{"compound": "VTiO3", "space_group": "R-3", "method": "r2SCAN meta-GGA", "ΔHf [eV atom⁻¹]": -2.99}
{"compound": "GeSi3", "space_group": "I-42d", "system": "(101) surface", "method": "r2SCAN meta-GGA", "surface formation energy [J/m²]": 1.50}
{"compound": "SnBaTl2Te4", "space_group": "I-42m", "method": "r2SCAN+rVV10", "theoretical density [g/cm³]": 6.95, "decomposition energy ΔEd (compound minus competing phases) [meV/atom]": 0, "cohesive energy (E_coh) [eV atom⁻¹]": 3.32}
{"compound": "MgAl2Ti3O10", "space_group": "Amm2", "method": "r2SCAN meta-GGA", "theoretical density [g/cm³]": 3.68, "decomposition energy ΔEd (compound minus competing phases) [meV/atom]": 21, "cohesive energy (E_coh) [eV atom⁻¹]": 6.48}
{"compound": "zinc blende MgSe", "space_group": "F-43m", "method": "r2SCAN meta-GGA", "electronic contribution to the dielectric constant from r2SCAN": 4.24, "experiment": "MgSe (rock-salt, Fm-3m): electronic permittivity 5.95"}
{"compound": "Fe3N", "space_group": "I41/amd", "method": "r2SCAN meta-GGA", "theoretical density [g/cm³]": 6.63, "decomposition energy ΔEd (compound minus competing phases) [meV/atom]": 429, "cohesive energy (E_coh) [eV atom⁻¹]": 4.36, "density of states at the Fermi level [per eV per atom]": 0.82, "experiment": "Fe3N (P6322): density 7.36 g/cm³"}
{"compound": "ZnSb2", "space_group": "P21/c", "system": "(100) surface", "method": "r2SCAN+rVV10", "surface formation energy [J/m²]": 0.41}
{"compound": "BeZnTe2", "space_group": "I-42d", "method": "G0W0 with the Wannier-Mott model (from r2SCAN)", "remark": "with the binding by the Wannier-Mott model", "calculated G0W0+BSE optical gap [eV]": 3.12, "lowest zero-momentum exciton energy EX (G0W0/BSE) [eV]": 3.16}
{"compound": "CaGe3Te4", "space_group": "R3m", "system": "temperature: 600, bands: hse06, carriers: holes, doping: 19", "method": "strained cells' levels (r2SCAN, without spin-orbit coupling)", "deformation potential E_def of the valence band [eV]": 1.9}
{"compound": "Ti3CaN4", "space_group": "P63/mmc", "method": "r2SCAN meta-GGA", "theoretical density [g/cm³]": 4.79, "decomposition energy ΔEd (compound minus competing phases) [meV/atom]": 33, "cohesive energy (E_coh) [eV atom⁻¹]": 6.17, "density of states at the Fermi level [per eV per atom]": 0.15}
{"compound": "DyCuSi", "space_group": "P63/mmc", "system": "(0001) surface", "method": "r2SCAN meta-GGA", "vacuum work function [eV]": 2.07}
{"compound": "Hf2CS2", "space_group": "P-3m1", "method": "rev-vdW-DF2", "net magnetization [μB/atom]": 0.00}
{"compound": "BiAsO3", "space_group": "Pna21", "method": "r2SCAN+D4", "decomposition energy ΔEd (compound minus competing phases) [meV/atom]": 21}
{"compound": "NiMg3O4", "space_group": "R-3m", "method": "r2SCAN+U+rVV10", "ΔHf [eV atom⁻¹]": -2.60}
{"compound": "AlZnRbAs2", "space_group": "I-4m2", "method": "r2SCAN meta-GGA", "volume per atom [Å3/atom]": 24.8}
{"compound": "YCsTe2", "space_group": "R-3m", "system": "temperature: 900, bands: hse06, carriers: holes, doping: 19", "method": "AMSET without the carriers' screening of phonons (r2SCAN's bands fitted to HSE06's, with spin-orbit coupling)", "AMSET-predicted Seebeck coefficient α at nh = 10¹⁹ cm⁻³ and T = 900 K [uV/K]": 378, "maximum p-type power factor at 900 K from AMSET [μW/(cm K²)]": 3.1, "p-type PF_max (AMSET, best axis, 900 K) [μW/(cm K²)]": 4.2, "best-to-worst-axis S²σ ratio at 900 K from AMSET, at the hole concentration that maximises the best-axis S²σ": 4.0, "dimensionless figure of merit at 900 K, optimized over hole concentration, for an assumed phonon thermal conductivity": 0.24}